Calculated properties

Q: What does r2SCAN give for CsNa2I3 [C2/m]?
A: The volume is 40.7 Å³/atom.

Q: What does vdW-DF2 give for CuFeCoSnGe [Pmma, #51]?
A: The formation energy is 0.12 eV/atom.

Q: What does PBEsol give for Ba substituting for Sr (14-fold site) in Sr3Pd [Cmcm] (1 in 18)?
A: The density of states within about 0.4 eV of the Fermi level is 0.692 states/eV per atom.

Q: What does r2SCAN give for the neutral point defect Vac_Ti (site 2 of 7) in Ti₁₃Co₂ [P1̄, #2] (calculated in a cell of 30 atoms)?
A: The density of states within about 0.4 eV of the Fermi level is 1.241 states/eV per atom.

Q: What does r2SCAN give for the point defect Ge_B in a sheet of AgBSe₂ (1 of 8 replaced)?
A: The net spin moment of the cell is 1 μB and the largest spin moment on one atom is 0.139 μB.

Q: What does HISS give for a (112̄0)-oriented Zr₄InGeN₂ surface [P6̄m2, #187] (6.5 Å thick layer) (remark: doubtful: it includes the strain energy of another functional's geometry)?
A: The surface energy is 1.72 J/m2.

Task: estimate the r2SCAN result for the (100) surface of Hf2Co2Zn [Immm] (8.0 Å film).
Answer: work function 4.37 eV

Q: What does r2SCAN give for a (010)-oriented Rb₂TiBr₄I₂ surface [C2/m, #12] (11.2 Å thick layer)?
A: The surface energy is 0.09 J/m2.

Q: What does SevenNet-l3i5 (machine-learned potential) give for Te substituting for Cu in Cu2O [Pn-3m] (1 in 16)?
A: The substitution energy is 0.55 eV.

Task: estimate the PET-OMat-S (machine-learned potential) result for the (100) surface of PtAu [P4/nmm] (11.2 Å film).
Answer: surface energy 1.37 J/m2

Q: What does r2SCAN give for the neutral point defect Vac_Nb (site 2 of 2) in Nb₃W₄Mo [P4/mmm, #123] (calculated in a cell of 32 atoms)?
A: The mean outward shift of the defect site's first shell of neighbours is -0.036 Å and the largest shift of a host atom is 0.041 Å.

Q: What does PBEsol give for CaZnSbH [R3m]?
A: The volume is 20.6 Å³/atom.

Task: estimate the HSEsol result for a (100)-oriented Hf₂Co₂In surface [P4/mbm, #127] (7.1 Å thick layer).
Answer: density of states within about 0.2 eV of the Fermi level 0.519 states/eV per atom

Task: estimate the HSE06 result for a (0001)-oriented Au₂AgZn₄ surface [R3̄m, #166] (13.8 Å thick layer) (remark: doubtful: it includes the strain energy of another functional's geometry).
Answer: surface energy 0.85 J/m2

Q: What does HSE06 give for the point defect Na_Pt in L12 CoPt₃ (1 of 24 replaced) (remark: doubtful: it includes the strain energy of another functional's geometry)?
A: The substitution energy is 1.34 eV.

Task: estimate the HSE06 result for a neutral Hg vacancy (next to 2 S and 2 Te) in MgHg2STe2 [Cm] (36-atom cell, from the pure elements).
Answer: formation energy 1.63 eV

Task: estimate the r2SCAN result for the point defect Ta_Hf in Be₁₇Hf₂ [R3̄m, #166] (1 of 4 replaced).
Answer: lattice constant a 7.436 Å, lattice constant c 10.84 Å, mean distance from the doped site to its 19 nearest neighbours 2.718 Å and change in volume per atom -1.366 %

Q: What does PET-OMat-S (machine-learned potential) give for the neutral point defect Vac_Nb (site 2 of 2) in TaNbP₂ [C2, #5] (36-site supercell, all Δμ = 0 relative to the elemental phases)?
A: The formation energy is 3.67 eV.

Task: estimate the LDA result for YFe₂BSi [I4mm, #107].
Answer: net magnetic moment 0.58 μB/atom

Task: estimate the PBEsol result for the neutral point defect Vac_Ni in Co₄PtNi₄ [I4/mmm, #139] (27-site supercell, all Δμ = 0 relative to the elemental phases).
Answer: formation energy 1.85 eV

Task: estimate the PBEsol result for the point defect Cu_Zn in Mg₂Cd₂ZnS₅ [Cm, #8] (1 of 5 replaced).
Answer: net spin moment of the cell 1 μB and largest spin moment on one atom 0.355 μB

Q: What does HISS give for BaAgF₅ [P1̄, #2] (remark: doubtful)?
A: The hole mass (harmonic mean over directions) is 8.950 m_e.

Q: What does SevenNet-0 (machine-learned potential) give for a neutral Fe vacancy in Ta4FeZn [P4/mcc] (24-atom cell, from the pure elements)?
A: The formation energy is 1.71 eV.

Q: What does HSE12+SOC give for Hf₂Nb₂Ta₃TiC₈ [P1, #1] (remark: doubtful: it includes the strain energy of another functional's geometry)?
A: The energy of mixing from HfNbTi2C4 and HfNbTa2C4 in the C2/m structure is -10.68 meV/atom.